NiLiN (space group Pmc21, no. 26)
functional: r2SCAN meta-GGA
electron DOS mass m_de: 1.3 m_e
electron effective density of states (Nc) at room temperature: 3.5e+19 cm⁻³
E(next same-spin CB) − E(lowest CB): 0.01 eV
hole eff. mass: 1.3 m_e
density-of-states mass m_d* for holes: 2.5 m_e
valence-band effective DOS at room temperature: 9.8e+19 cm⁻³

V2PaAgO8 (space group P-3m1, no. 164)
functional: r2SCAN meta-GGA
electron DOS mass m_de: 5.3 m_e
electron effective density of states (Nc) at room temperature: 3.1e+20 cm⁻³
splitting between the lowest and second-lowest conduction bands: 0.00 eV
hole eff. mass: 9.5 m_e
density-of-states mass m_d* for holes: 19 m_e
valence-band effective DOS at room temperature: 2e+21 cm⁻³